Calculated properties

formula  space group  case  method  enthalpy of formation [eV per atom]
palladous sulfate  No. 15  -  r2SCAN  -1.06
Al$_2$Co$_5$Te$_3$  No. 123  -  r2SCAN+rVV10  -0.09
BiBaCs  No. 129  -  r2SCAN+rVV10  -0.89
Bi2IrSe5  P-3m1  -  r2SCAN+rVV10  -0.24
Ho4Ga2AlSi2  Cm  -  r2SCAN  -0.77
ScGeNbO$_6$  No. 2  -  r2SCAN  -2.79
MnNi$_2$CuNa$_4$F$_{12}$  No. 9  -  r2SCAN  -2.59
HfNbFe4Sn2  P4/mmm  -  r2SCAN  -0.07
TiInC  P3m1  -  r2SCAN  -0.18
MoAgPO$_4$F$_2$  No. 2  -  r2SCAN+rVV10  -2.11
K2V3O8  P4bm  -  HSE06  -2.49
SnCoBi$_2$O$_6$  No. 14  -  HSE06+D3  -1.42
AlGaO$_3$  No. 148  -  r2SCAN  -2.68
Sr4O3  P4/nmm  -  r2SCAN  -2.51
Mo$_7$NbSi$_{16}$  No. 123  -  r2SCAN  -0.46
ScAuTe$_3$  No. 12  no spin  r2SCAN+rVV10  -0.69